Ta<sub>4</sub>K<sub>2</sub>O<sub>11</sub> (R-3c, #167)
functional: an optimally tuned hybrid (PBE-based, with a spin-orbit correction)
computed excess of the least direct gap over the band gap, by the optimally tuned hybrid: 0.23 eV

3R-InCuO<sub>2</sub>
functional: an optimally tuned hybrid (PBE-based, with a spin-orbit correction)
computed excess of the least direct gap over the band gap, by the optimally tuned hybrid: 0.95 eV

Zn2Ge3O8 (P4332)
functional: an optimally tuned hybrid (PBE-based, with a spin-orbit correction)
computed excess of the least direct gap over the band gap, by the optimally tuned hybrid: 0.05 eV

thortveitite-type Ca2As2O7 (C2/m)
functional: an optimally tuned hybrid (PBE-based, with a spin-orbit correction)
computed excess of the least direct gap over the band gap, by the optimally tuned hybrid: 0.00 eV